| crystal | symmetry | method | result |
|---|---|---|---|
| BaCuScTe2Se | Cmcm | r²SCAN+rVV10 shifted to the HSE06 gap | theoretical E_onset − Eg 0.52 eV; lowest photon energy with direct absorption coefficient α_dir ≥ 10 μm⁻¹ 2.49 eV; coefficient of direct absorption for 589 nm light 4.6 per μm; limiting efficiency of a 0.5-micrometre-thick solar cell based on the direct absorption spectrum 17.6 % |
| BaPd₄Ag₈ | I4/mmm | DFT (r2SCAN) | shear modulus G 29.7 GPa; tensile modulus 80.9 GPa; Poisson's coefficient ν 0.36; ρ 9.73 g/cm3; hydrostatic bulk modulus 95.7 GPa; universal anisotropy 1.2 |
| NH4SnBr3 | P21 | r²SCAN+rVV10 | principal EFG component Vzz at the N site -0.20 ×10²¹ V/m²; ηQ(N) 0.62; magnitude of the N quadrupole coupling constant 0.100 MHz; frequency of the uppermost N NQR line 0.090 MHz; principal EFG component Vzz at the Sn site -3.92 ×10²¹ V/m²; ηQ(Sn) 0.39 |
| NiPt₂Cu | I4/mmm | DFT (r2SCAN) | theoretical VBM–CBM gap 0.00 eV |
| Ba2SnO2Se2 | I4/mmm | DFT (r2SCAN) | electron density-of-states effective mass 0.24 m_e; effective density of states in the conduction band at 300 K 2.9e+18 cm⁻³; CB1–CB2 separation 3.21 eV; effective mass of holes 0.88 m_e; m*_DOS,h 2.0 m_e; NV (300 K) 7.2e+19 cm⁻³ |
| Fe₂Co | P2₁/m | DFT (r2SCAN) | m(Co) 2.03 μB |
| BaPdPtSn₂ | P4/nmm | DFT (r2SCAN) | interband contribution to ε2 at 0.5 eV 50; interband contribution to ε2 at 0.75 eV 58; interband contribution to ε2 at 1 eV 42; interband contribution to ε2 at 1.25 eV 26; interband contribution to ε2 at 1.5 eV 23; interband contribution to ε2 at 2 eV 11 |
| TlAg2MoCl8 | P-1 | r²SCAN+U+rVV10 | magnetic moment 0.00 μB per atom |
| SrBSe₃ | P2₁/c | r²SCAN+rVV10 | boron 2p occupation number per atom 2.3; selenium 4p occupation number per atom 4.5; DOS-weighted average of E − E_VBM over occupied Se 4p states -2.28 eV |
| C₁₅H₁₁NO₃ | P1̄ | r²SCAN+rVV10 | volume 9.0 Å³/atom |
| MgFePd₄Ga₂ | P4/mmm | DFT (r2SCAN) | iron 3d occupation number per atom 6.5; iron 3d band centre (filled states only, Fermi level at zero) -3.51 eV; palladium 4d occupation number per atom 9.4; palladium 4d band centre (filled states only, Fermi level at zero) -3.58 eV; gallium 4s occupation number per atom 1.2; gallium 4s band centre (filled states only, Fermi level at zero) -7.27 eV |
| CaMgZnF₆ | P3̄1c | DFT (r2SCAN) | E_f -3.54 eV/atom |
| Li₂OsO₅ | Cc | DFT (r2SCAN) | theoretical VBM–CBM gap 1.83 eV |
| Ni₂Te | P3̄m1 | r²SCAN+rVV10 | nickel 3d occupation number per atom 8.9; nickel 3d band centre (filled states only, Fermi level at zero) -1.95 eV; tellurium 5s occupation number per atom 1.8; tellurium 5s band centre (filled states only, Fermi level at zero) -12.29 eV; tellurium 5p occupation number per atom 4.3; tellurium 5p band centre (filled states only, Fermi level at zero) -4.34 eV |
| MgRh₂Al₁₀ | Cmcm | DFT (r2SCAN) | Drude plasma frequency 2.99 eV; rms electron group velocity at EF 5.32 ×10⁵ m/s; ρ0 × λ 31.3 ×10⁻¹⁶ Ω m²; minimum plasma energy ħω_p 2.49 eV; max. plasma freq. 3.21 eV; electrical resistivity times electron mean free path (ρ·λ) for transport along the best axis 27.8 ×10⁻¹⁶ Ω m² |
| Y₂Te₄O₁₁ | C2/c | DFT (r2SCAN) | B/G ratio 1.50; vl 4.48 km/s; shear wave velocity 2.66 km/s; Debye-averaged speed of sound 2.95 km/s; Debye temperature 360 K; minimum lattice thermal conductivity κ_min 0.92 W m⁻¹ K⁻¹ |
| La₂MgBi₅ | Cmmm | r²SCAN+rVV10 | average net Bader charge per La atom 1.42 e; average net Bader charge per Mg atom 1.36 e; average net Bader charge per Bi atom -0.84 e |
| NdTa3O9 | P21/m | DFT (r2SCAN) | hole effective mass along b 2.3 m_e; effective hole mass 5° away from the [101] direction 3.4 m_e; hole effective mass at 27° from the a axis 19 m_e |
| Sc₂GeTe | R3̄m | DFT (r2SCAN) | interband contribution to ε2 at 3 eV 13; interband contribution to ε2 at 5 eV 7.5 |
| La₂Ir₂Au | Immm | DFT (r2SCAN) | ε′(633 nm) 3.1; imaginary permittivity ε″ at 633 nm 15 |
| Zn₃Mn₂Ta₄O₁₆ | P1 | r²SCAN+U | second-order elastic constant C44 21.6 GPa; second-order elastic constant C55 40.1 GPa; second-order elastic constant C66 66.8 GPa; second-order elastic constant C14 12.0 GPa; second-order elastic constant C15 0.6 GPa; second-order elastic constant C16 -17.7 GPa |
| Y3Mg3Pd2Ag | P-62m | DFT (r2SCAN) | Drude plasma frequency 3.66 eV; rms electron group velocity at EF 3.81 ×10⁵ m/s; ρ0 × λ 15.6 ×10⁻¹⁶ Ω m²; minimum plasma energy ħω_p 2.86 eV; max. plasma freq. 4.87 eV; electrical resistivity times electron mean free path (ρ·λ) for transport along the best axis 8.79 ×10⁻¹⁶ Ω m² |
| CuNiPdSe4 | Imma | r²SCAN + spin-orbit coupling | orbital magnetic moment of nickel with spins along c 0.045 μB; orbital magnetic moment of palladium with spins along c 0.003 μB; mL(Ni) with spins along the a direction 0.050 μB; mL(Pd) with spins along the a direction 0.005 μB |
| Cs3Ca2USe6 | C2/m | r²SCAN+rVV10 | average net Bader charge per Cs atom 0.77 e; average net Bader charge per Ca atom 1.50 e; average net Bader charge per U atom 2.05 e; average net Bader charge per Se atom -1.23 e |